crystal, space group, system, theory, result, observed
Nb3CN2, R32, "neutral C-on-N antisite, 24-atom cell", DFT-LDA, density of electronic states g(E) within roughly 0.4 eV on either side of the Fermi level 0.441 states/eV per atom, -
rock-salt CsCl(001), Fm3̄m, 7.1-Å-thick slab, HSE06 hybrid DFT, theoretical bandgap energy 5.7 eV, bulk CsCl (Pm-3m): band gap = 8.3 eV
Ga₃AlAs₂P₂(010), Cm, 9.8-Å-thick slab, DFT (PBEsol), ionization potential (IP) 5.2 eV, -
WMoGeSi₃(010), Amm2, 6.9-Å-thick slab, PET-MAD-S 1.6 (machine-learned potential), surface energy σ 2.0 J/m², -
MnP-type NiGe(100), -, 5.3-Å-thick slab, PET-OMat-S (machine-learned potential), surface energy σ 1.5 J/m², -
2H Cu₃Al martensite, -, -, DFT (PBE), density of electronic states g(E) within roughly 0.2 eV on either side of the Fermi level 0.322 states/eV per atom, -
3R-CaSi₂, -, "germanium atom occupying a silicon lattice site, -1.2% biaxial strain in the (0001) plane, 1/32 doping", PET-OMat-S (machine-learned potential), substitutional energy -0.1 eV, -
AlPS₄(100), I4̄, 11.1-Å-thick slab, DFT (PBEsol), average nearest-neighbor distance ⟨dNN⟩ 2.082 Å; separation of the film's two opposite outermost atomic planes 10.88 Å; minimum atomic pair distance r_min 1.915 Å, -